Within r2SCAN+SOC, the (0 1 0) facet of La$_3$Al$_3$Si (Imm2) (4.4 Å film) is found to have a near-Fermi-level density of states (DOS, window half-width ≈ 0.2 eV) of 0.734 states/eV per atom.